Simulation summary

DFT-r2SCAN predicts that YScNi₂Sb₂ (Pm) has a distance between the nearest nickel and antimony atoms of 2.59 angstrom, a distance between the nearest scandium and nickel atoms of 2.60 angstrom and a distance between the nearest yttrium and nickel atoms of 2.69 angstrom.

DFT-r2SCAN gives PbFCl-type YSF a principal EFG component Vzz at the Y site of 2.26 ×10²¹ V/m², a (Vxx − Vyy)/Vzz at the Y site of 0.00, a principal EFG component Vzz at the S site of -2.75 ×10²¹ V/m², a (Vxx − Vyy)/Vzz at the S site of 0.00, an unsigned quadrupole coupling constant (QCC) of S of 4.61 MHz and a highest NQR transition frequency for S of 2.31 MHz.

r2SCAN+U gives Ba₅Co₅O₁₄ (C2) a slope of Eg versus pressure of -13.0 meV/GPa, a calculated V(dE_g/dV) of 1.40 eV, a calculated slope of the minimum direct gap vs. ln(V/V0) of 1.34 eV, a normalized volume derivative of the magnetic moment, (V/M)(dM/dV) of 0.77 and an inverse volume compressibility of 108 GPa.

r2SCAN+U shifted to the HSE06 gap predicts that Sr3CoRuO6 (C2/c) has a calculated absorption onset energy minus bandgap of 0.10 eV, a threshold energy for direct absorption of 10 per micrometer of 3.85 eV, a coefficient of direct absorption for 589 nm light of 0.00 per μm and a photovoltaic efficiency limit of a 0.5 μm film from direct optical transitions of 15.3 %.

r2SCAN+rVV10 gives C₁₆H₁₄FeN₆S₄ (P-1) a magnetic moment of 0.1 μB/atom.

DFT-r2SCAN predicts that K₂CdGe₂O₆ (C222₁) has an effective mass of holes in the c direction of 1.6 m0, a mh* (∥ a) of 6.1 m0 and a hole effective mass along [010] of 7.0 m0.

DFT-r2SCAN gives Pd2AuGa8 (C2/m) a calculated energy gap including spin-orbit interaction of 0.00 eV.

DFT-r2SCAN gives MnFeAl₂ (Cmmm) a real permittivity ε′ at 633 nm of 5.0 and a dielectric loss factor ε″ at 633 nm wavelength of 21.